DFT results

* diffusion of silicon along the Σ3 (111)[1-10] symmetrical tilt grain boundary in face-centered cubic iridium: r²SCAN (remark: this method missed its lab check) migration barrier of the Si_Ir–V_Ir complex in the [1-10] direction 1.63 eV, migration barrier of the Si_Ir–V_Ir complex in the [11-2] direction 1.63 eV